DFT results

compound; space group; functional; atomic volume [Å³/atom]
LaRhAsN; P4/nmm; r2SCAN meta-GGA; 17.1